Simulation summary

compound & symmetry & theory & result \\
\hline
orthorhombic NaBiHf$_{2}$O$_{6}$ & #44 & DFT (r2SCAN) & lattice parameter a 5.769 Å; lattice constant b 7.958 Å; unit-cell parameter c 5.746 Å \\
tetragonal Pt$_{2}$NiGa & #123 & DFT (r2SCAN) & lattice parameter a 3.890 Å; unit-cell parameter c 3.617 Å \\